At the PBEsol ΔSCF on r²SCAN+rVV10 geometries level, a Ga atom (in C2H6Ga; bonded to 2 C, and to 2 N of the surface) of the adsorbed product of the step N-H* + GaMe3 → N-GaMe2* + CH4 on GaN(10-10) with coadsorbed NH2 and H, one on each first-layer Ga and N atom, respectively (coverage = 1.01/nm2) (remark: its lab check passed, but had no case like this; its calibration, in a metal, may not carry over; the product may have lower forms) shows a Ga 2p3/2 binding energy (referenced to the vacuum level of the adsorbate-free surface, calibrated to one measured line) of 1120.81 eV.